First-principles data

LiAlS2 (I-42d) by PBEsol+SOC → hole mass (harmonic mean over directions) 0.708 m_e
InAsS₃Se (P1, #1) by LDA (remark: doubtful) → hole mass (harmonic mean over directions) 0.351 m_e
MgAg₂GeSe₄ (I4̄, #82) by PBEsol → hole mass (harmonic mean over directions) 0.185 m_e, shear modulus (Hill average) 14.52 GPa, Young's modulus (Hill average) 40.01 GPa, elastic constant C11 66.68 GPa, elastic constant C12 48.86 GPa
TlCl2Br (Cm) by r2SCAN (remark: doubtful) → hole mass (harmonic mean over directions) 2.599 m_e